Compound, Space group, Case, lab value, Functional, Remark, Surface energy per unit area [J/m²]
cubic ThS2(111) slab, #225, 11.4 Å thin film, -, SevenNet-l3i5 (machine-learned potential), -, 0.4
V, Fd-3m, "(001) surface, 6.3 Å film", "V (bcc, Im-3m): mean surface energy = 2.5 J/m²", TM, doubtful: it includes the strain energy of another functional's geometry, 3.3
monoclinic Mg3SeTe2(010) slab, #9, 13.3 Å thin film, -, DFT-PBEsol, -, 0.4
tetragonal RhNbZr2(110) slab, #123, 11.6 Å thin film, -, DFT-PBEsol, -, 2.0
tetragonal ScSmGe(100) slab, #139, 8.6 Å thin film, -, MACE-MPA-0 (machine-learned potential), -, 1.0
rhombohedral In2Zn2O5(11-20) slab, #160, 5.2 Å thin film, -, DFT-r2SCAN, -, 1.1
orthorhombic SnAu(100) slab, #62, 17.3 Å thin film, -, r2SCAN+rVV10, doubtful, 1.0
Ti3Rh2Pd, P4/mmm, "(110) surface, 4.1 Å film", -, DFT-PBEsol, -, 2.1